(101)-oriented TiAu4 surface (I4/m), 10.1 Å film by SOGGA (remark: doubtful: it includes the strain energy of another functional's geometry) → surface energy 1.9 J/m2
(101)-oriented TaRu2 surface (I41/amd), 7.6 Å film by PBEsol → surface energy 3.3 J/m2
MnAlSi (I4mm), (110) surface, 8.5 Å film by PBEsol → surface energy 2.1 J/m2
(110)-oriented NaCaP surface (F-43m), 9.5 Å film by PBEsol → surface energy 0.6 J/m2
(110)-oriented Sc2RuCo surface (Fm-3m), 6.6 Å film by AM05 (remark: doubtful: it includes the strain energy of another functional's geometry) → surface energy 2.2 J/m2
(010)-oriented W7Ag surface (Cmmm), 6.6 Å film by vdW-DF3-opt1 (remark: doubtful: it includes the strain energy of another functional's geometry) → surface energy 3.2 J/m2
(100)-oriented Pb3SSeTe surface (C2/m), 13.0 Å film by HISS (remark: doubtful: it includes the strain energy of another functional's geometry) → surface energy 0.2 J/m2
(101)-oriented Sc5Si3 surface (I4/mcm), 7.1 Å film by PBEsol → surface energy 1.5 J/m2
(110)-oriented Ta5W3 surface (P4/mmm), 9.1 Å film by EAM (force field) → surface energy 2.1 J/m2
Ba5Mg (P4/mmm), (110) surface, 12.3 Å film by AM05 (remark: doubtful: it includes the strain energy of another functional's geometry) → surface energy 0.5 J/m2
Au3Cu (P63/mmc), (10-11) surface, 10.1 Å film by WC → surface energy 1.5 J/m2
(100)-oriented K2CdSnS4 surface (I-4), 18.1 Å film by PET-OMAD-S (machine-learned potential) → surface energy 0.2 J/m2
(0001)-oriented MnFe2Ni2 surface (R-3m), 4.0 Å film by LDA (remark: doubtful: it includes the strain energy of another functional's geometry) → surface energy 2.7 J/m2
Fe5Sn (C2/m), (010) surface, 8.2 Å film by r2SCAN → surface energy 1.8 J/m2
(100)-oriented Mg4Rh3Cu surface (I4/mmm), 10.9 Å film by HISS (remark: doubtful: it includes the strain energy of another functional's geometry) → surface energy 1.5 J/m2
Ga3Al2As5 (I-4m2), (100) surface, 4.0 Å film by LDA (remark: doubtful: it includes the strain energy of another functional's geometry) → surface energy 0.7 J/m2
(101)-oriented alpha-cristobalite silica surface, 4.1 Å film by non-SCC DFTB (tight binding) → surface energy 0.7 J/m2; vs measured: SiO2 (amorphous, fused silica): mean surface energy 0.3 J/m² (approximate, solid-vapour)
NaIBr2 (P63/mmc), (11-20) surface, 9.2 Å film by HSE06 → surface energy 0.1 J/m2
Hf2CuZn6 (P-3m1), (10-10) surface, 9.2 Å film by r2SCAN+D3(BJ)-ATM+SOC (remark: doubtful: it includes the strain energy of another functional's geometry) → surface energy 1.7 J/m2
(001)-oriented Sr2ZnO3 surface (C2/c), 17.7 Å film by PET-OMat-S (machine-learned potential) → surface energy 0.9 J/m2
(10-11)-oriented CaIr2O6 surface (P-31m), 13.2 Å film by PBEsol (remark: doubtful) → surface energy 0.9 J/m2
(11-20)-oriented TiMoC surface (R3m), 4.5 Å film by MS-PBEl (remark: doubtful: it includes the strain energy of another functional's geometry) → surface energy 3.1 J/m2
(0001)-oriented C40 titanium disilicide surface (P6222), 8.7 Å film by TM → surface energy 2.2 J/m2
KAsSeO6 (P312), (11-20) surface, 9.7 Å film by SevenNet-0 (machine-learned potential) → surface energy 0.4 J/m2
(110)-oriented Nb5Te4 surface (I4/m), 14.5 Å film by PBEsol → surface energy 0.5 J/m2
(110)-oriented zinc peroxide surface (Pa-3), 6.9 Å film by SevenNet-l3i5 (machine-learned potential) → surface energy 1.0 J/m2
(100)-oriented MgLaPd2Zn surface (I-4m2), 6.0 Å film by PET-OMat-S (machine-learned potential) → surface energy 0.9 J/m2
(110)-oriented Fr2TeS2 surface (Cmc21), 6.4 Å film by PET-MAD-S 1.6 (machine-learned potential) → surface energy 0.2 J/m2
(110)-oriented AuAg surface (Pmma), 12.2 Å film by r2SCAN+SOC → surface energy 1.1 J/m2
CaY2Au3 (P4/mmm), (110) surface, 10.1 Å film by PET-OMat-S (machine-learned potential) → surface energy 0.8 J/m2
(110)-oriented ordered PbSe0.5Te0.5 surface (P2/m), 7.7 Å film by HSE06 → surface energy 0.3 J/m2
(110)-oriented ordered PdIn0.5Al0.5 surface (P4/mmm), 13.0 Å film by PET-OMat-S (machine-learned potential) → surface energy 0.9 J/m2